Calculated properties

formula & case & method & remark & result \\
\hline
CCH$_{2}$CH$_{2}$CHCCH$_{2}$CHC* + O* -> CCH$_{2}$CH$_{2}$CCCH$_{2}$CHC* + OH* on Ir (211) & - & r2SCAN+rVV10//rev-vdW-DF2 & not checked against measurements & reaction energy at infinite separation of the adsorbed species -0.41 eV \\
reaction Mo(NH2)(Cp)* → Mo(NH2)* + (Cp)* on Mo/N-terminated β-Mo2N(001) & - & RPBE//rev-vdW-DF2 & this method puts whole depositions too far uphill & reaction energy at infinite separation of the adsorbed species 1.29 eV \\
bare Mo(110) & reaction SiMe2(NMe2)2 → SiMe2(NMe2)* + NMe2* (SiMe2(NMe2)2 = bis(dimethylamino)dimethylsilane), 1.12 nm² cell & RPBE//r2SCAN+rVV10 & not checked against measurements & final-state energy with products adsorbed, relative to reactants at infinite separation 0.18 eV \\
elementary step CH$_{3}$N* → CH$_{2}$N* + H* at the Al/Co-terminated (110) surface of CoAl & - & optB88-vdW//rev-vdW-DF2 & not checked against measurements & reaction energy at infinite separation of the adsorbed species -0.36 eV \\
the reaction CCHCHCHCO* → CCHCHCHC* + O* on Rh(111) precovered with 7.9 O per nm² & 1.01 nm² cell & rev-vdW-DF2 & not checked against measurements; the layer rearranges into a higher form than its reference, and a lower one may exist; the search may have missed a lower arrangement of the layer & reaction energy at infinite separation of the adsorbed species 0.71 eV \\
H-passivated Si(100)-2×1 with each dimer atom bonded to one H & reaction SiCl4 → SiCl3* + Cl* (opening one of the surface's Si-Si bonds), 1.18 nm² cell & optB88-vdW//r2SCAN+rVV10 & not checked against measurements; other bonds change too & final-state energy with products adsorbed, relative to reactants at infinite separation -0.40 eV \\
surface reaction Ti(CH$_{3}$)Cl$_{3}$(ads) + H(ads) → TiCl$_{3}$(ads) + CH$_{4}$(ads) on N/Ti-terminated TiN(100) & - & RPBE//rev-vdW-DF2 & this method puts whole depositions too far uphill & reaction energy at infinite separation of the adsorbed species -0.40 eV \\
SiH$_{2}$I$_{2}$* dissociation to SiH$_{2}$I* + I* on Ni-terminated δ-Ni$_{2}$Si(100) (cell axes ordered b < a < c) & - & r2SCAN+rVV10//rev-vdW-DF2 & not checked against measurements; an adsorbate has partly split; a pose with a barely broken bond is lower & reaction energy at infinite separation of the adsorbed species -1.24 eV \\
the reaction CHNC(CH3)NC* → CNC(CH3)NC* + H* on Ru(10-15) & - & RPBE//rev-vdW-DF2 & not checked against measurements & reaction energy at infinite separation of the adsorbed species -0.55 eV \\
β-Si$_{3}$N$_{4}$(0001) (NH$_{2}$: 6.0 nm⁻², NH: 6.0 nm⁻²) & etch step (*N)2(*NH)SiBr + H2O(g) → (*N)2SiBr(OH)···*NH2 (H2O adding across the Si-N back bond (to *NH)), 1.50 nm² cell & HSE06-D3(BJ)//r2SCAN+rVV10 with a ωB97M-V cluster correction & not checked against measurements; other bonds change too; the product isn't quite the equation's & reaction energy from separated reactants to product -1.07 eV \\
the reaction Ir(cyclo[CCHCHCHCH])(C2H4)2* → Ir(C2H4)2* + cyclo[CCHCHCHCH]* on Al/Ir-terminated IrAl(110) & - & RPBE//rev-vdW-DF2 & this method puts whole depositions too far uphill & reaction energy at infinite separation of the adsorbed species -0.02 eV \\
clean (001) surface of C54-type TiSi$_{2}$ & reaction HfCpCl3 → Hf(C5H5)Cl2* + Cl* (HfCpCl3 = trichloro(cyclopentadienyl)hafnium), 1.57 nm² cell & rev-vdW-DF2//r2SCAN+rVV10 & not checked against measurements; other bonds change too; the slab has a lower form & final-state energy with products adsorbed, relative to reactants at infinite separation -3.14 eV \\